According to PBEsol, Ca1 Cd1 H4 O8 Si2 (space group P1) has a density ρ of 3.72 g/cc.
According to r2SCAN, Li2 O2 Pt1 (space group Immm) has a magnetization M of 0.00 μB per atom.
According to r2SCAN, Au1 Gd1 Ge1 (space group P6$_3$mc) has a density ρ of 11.04 g/cc, an E$_{hull}$ (compound itself excluded from the hull) of -104 meV/atom, a cohesion energy of 4.66 eV/atom and a DOS at the Fermi level of 0.13 per eV per atom.
According to r2SCAN, Mn1 S2 V1 (space group P6$_3$mc) has a calculated band gap of 0.96 eV.
At the HSE06 level, B6S (space group Pmna) shows a calculated E$_g$^dir of 3.97 eV.
At the HSE06 level, O4 S2 Th3 (space group I4/mmm) shows a calculated E$_g$^dir of 2.52 eV.
At the r2SCAN+U level, double perovskite barium iron molybdate (space group Fm$\bar{3}$m) shows a calculated E$_g$^dir of 0.80 eV.
According to PBEsol+DMFT at 600 K with a fixed double counting, Co2 Fe3 Ni9 P7 (space group P$\bar{6}$) (double counting: fixed, kelvin: 600) has a proportion of states on the magnetic ions at the poorer edge of the DMFT band gap, defined as 0 if the gap is absent or set by a broad band of 0.0 %.
According to r2SCAN, Li3 S4 V1 (space group Pmn2$_1$) has a density ρ of 2.01 g/cc, an E$_{hull}$ (compound itself excluded from the hull) of 11 meV/atom and a cohesion energy of 3.90 eV/atom.
At the HSE06 level, Al2 B2 Mg1 O7 (space group R$\bar{3}$) shows a cell volume per atom of 11.6 Å³/atom.
At the r2SCAN level, Be1 Ir4 Zr1 (space group I4/mmm) shows a formation enthalpy of -0.72 eV/atom.
According to PBE, Cs$_2$NaLuCl$_6$ double perovskite has a cell volume per atom of 31.7 Å³/atom.
According to r2SCAN, Mg6 O8 Pt1 (space group Pmmm) has a magnetization M of 0.00 μB per atom.
At the r2SCAN+rVV10 level, CsCuHg2I6 (space group P21) shows a density ρ of 5.71 g/cc and a cohesion energy of 2.09 eV/atom.
At the PBE level, P1 W3 (space group I$\bar{4}$2m) shows a calculated band gap of 0.00 eV. Experiment gives P1 W3 (I-4) a band gap of 0 eV (a metal, no gap).
According to PBEsol+DMFT at 600 K, paramagnetic, Br6 Li1 Mn1 Ru1 (space group P312) (double counting: following, kelvin: 600) has a DMFT spectral gap in the paramagnetic state of 0.5 eV, a maximum single-axis long-lived local moment of the paramagnetic phase from DMFT of 4.8 μB and a maximum DMFT instantaneous local moment √⟨m_z²⟩ of 4.85 μB.
At the HSEsol level, Ba1 Pt1 (space group Fm$\bar{3}$m) shows a formation enthalpy of -0.64 eV/atom.
According to r2SCAN, B4 Ir1 Pt1 V4 (space group Immm) has a magnetization M of 0.00 μB per atom.
According to PBE against the same mixture, Cs2RbCaF5 (space group Pmm2) (compare: mixture) has a PBE energy relative to the mixture of competing phases of 17 meV/atom.
At the r2SCAN level, Be4 Co1 Cu1 (space group F$\bar{4}$3m) shows an elastic shear modulus of 123 GPa and an E of 288 GPa.
At the HSE06 level, PbMnF6 (space group R-3) shows a HSE06 band gap of 1.39 eV.
According to PBE, Cs2Cu2HfTe4 (space group P42/mcm) has a magnetization M of 0.00 μB per atom.
According to r2SCAN, Ca2 K1 Tl1 (space group Fm$\bar{3}$m) has a formation enthalpy of -0.17 eV/atom.
According to r2SCAN, C7 Os2 W8 (space group R$\bar{3}$m) has a cell volume per atom of 11.2 Å³/atom.